Computed values

crystal & symmetry & system & method & remark & result \\
\hline
YZnNiSn2 & I-4m2, no. 119 & - & hybrid DFT (HSE06) & - & lowest q = 0 optical phonon frequency ν_opt (minus sign if imaginary) -44.46 cm^-1 \\
CuNb2S5O & P1, no. 1 & - & PET-OMAD-S (machine-learned potential) & - & lowest q = 0 optical phonon frequency ν_opt (minus sign if imaginary) 79.33 cm^-1 \\
MgCd3Hg2Te6 & P3m1, no. 156 & uniaxial [1-100] strain of +2.4% & DFT-PBEsol & doubtful: differences from other cells or methods may come from unequal k-meshes, smearings or other settings & lowest q = 0 optical phonon frequency ν_opt (minus sign if imaginary) 16.25 cm^-1 \\
Pd6Ge2Si & P-62m & - & MACE-MPA-0 (machine-learned potential) & - & lowest q = 0 optical phonon frequency ν_opt (minus sign if imaginary) 61.03 cm^-1 \\
BaNi2Si2N & I4/mmm, no. 139 & - & MACE-MPA-0 (machine-learned potential) & - & lowest q = 0 optical phonon frequency ν_opt (minus sign if imaginary) 106.6 cm^-1 \\
InAl6N7 & R3m, no. 160 & uniaxial [0001] strain of -0.5% & DFT-PBEsol & - & lowest q = 0 optical phonon frequency ν_opt (minus sign if imaginary) 65.73 cm^-1; average high-frequency dielectric constant 5.096; zero-frequency electronic refractive index (directional average) 2.257 \\
Rb2NaInI4 & P2/m, no. 10 & biaxially strained by -0.75% in the (100) plane & DFT (r2SCAN) & - & lowest q = 0 optical phonon frequency ν_opt (minus sign if imaginary) 24.57 cm^-1; average high-frequency dielectric constant 3.415; zero-frequency electronic refractive index (directional average) 1.848 \\
Li2CdGeSe2Te2 & Fmm2, no. 42 & biaxially strained by -1% in the (010) plane & DFT (r2SCAN) & - & lowest q = 0 optical phonon frequency ν_opt (minus sign if imaginary) 42.94 cm^-1 \\